CsAgO (I4/mmm, tetragonal) by PBE -> magnetic moment 0.00 μB per atom
CsMn$_2$AsS (P4/mmm, tetragonal) by r2SCAN+rVV10 -> magnetic moment 0.00 μB per atom
ZrTi$_2$Cr$_3$Ge$_3$ (Amm2, orthorhombic) by r²SCAN -> magnetic moment 0.62 μB per atom
Ag$_2$HgSnS$_4$ (I$\bar{4}$2m, tetragonal) by PBE -> magnetic moment 0.00 μB per atom
SrTiF5 (C2/c) by r²SCAN (remark: the magnetic order is undecided) -> magnetic moment 0.00 μB per atom
MnSnF$_4$ (I4$_1$md, tetragonal) by PBE+U -> magnetic moment 0.00 μB per atom
SrPdO3 (Pm-3m) by r²SCAN -> magnetic moment 0.10 μB per atom
CaMgSn$_3$S$_8$ (R3m, rhombohedral) by r²SCAN -> magnetic moment 0.00 μB per atom
ScNi$_2$B$_2$ (I4/mmm, tetragonal) by r2SCAN+rVV10 (remark: the magnetic order is undecided) -> magnetic moment 0.05 μB per atom
KMg$_2$N$_2$ (C2/m, monoclinic) by r²SCAN -> magnetic moment 0.20 μB per atom
CuFe$_2$O$_4$ (Cm, monoclinic) by r²SCAN -> magnetic moment 0.43 μB per atom; vs experiment: CuFe2O4 (phase not stated): saturation moment per atom 0.186 μB (0 K, annealed at 360 °C)
FeScF$_6$ (R$\bar{3}$, rhombohedral) by r2SCAN+U -> magnetic moment 0.00 μB per atom
NdB$_{12}$ (Fm$\bar{3}$m, cubic) by PBE (remark: 4f moments left out) -> magnetic moment 0.00 μB per atom
LaCuPb (P6$_3$mc, hexagonal) by r²SCAN -> magnetic moment 0.00 μB per atom
ZrHgZn (P6$_3$/mmc, hexagonal) by PBEsol -> magnetic moment 0.00 μB per atom
Ti$_6$IrSb (Pm$\bar{3}$, cubic) by PBE -> magnetic moment 0.00 μB per atom
K$_3$PdO$_2$ (C2/m, monoclinic) by r²SCAN (remark: the magnetic order is undecided) -> magnetic moment 0.00 μB per atom
PtS$_2$ (Pbca, orthorhombic) by r2SCAN+rVV10 -> magnetic moment 0.00 μB per atom
Ti$_4$Ga (I4/m, tetragonal) by r²SCAN (remark: the magnetic order is undecided) -> magnetic moment 0.00 μB per atom
RaBaMn4P4 (P4/mmm) by r²SCAN -> magnetic moment 0.00 μB per atom
Cs2KI3 (C2/m) by HSEsol -> magnetic moment 0.00 μB per atom
HfTi$_2$Cr$_3$Ge$_3$ (Pnma, orthorhombic) by r²SCAN -> magnetic moment 0.00 μB per atom
LaV$_2$B$_6$ (Immm, orthorhombic) by PBE -> magnetic moment 0.00 μB per atom
Sr2GeS4 (P21) by PBE -> magnetic moment 0.00 μB per atom